Simulation summary

hydroxylated ($\bar{1}$11) face of monoclinic-phase ZrO$_{2}$ bearing 4.5 bridging OH groups per square nanometer, surface Zr atom (bonded to 6 O; 1.9 Å below the adsorbate-free surface's top heavy atom) beside reacted Ta(NMe2)5 (turned into C10H31N5Ta (with H from the slab, on O)), surface coverage 0.75 nm⁻² by PBEsol ΔSCF on r²SCAN+rVV10 geometries (remark: its lab check passed, but had no case like this; other products may be lower; less sure for a transition metal in a compound) => core-level Zr 3d5/2 binding-energy shift (relative to the substrate's own line) 0.01 eV